Calculated properties

At the HSE06 level, TlY2CuS4 [Cmcm] (wavelength: 225) shows a 225 nm refractive index calculated with the HSE06 hybrid functional of 2.76 and a birefringence at 225 nm from the HSE06 band structure of 0.341.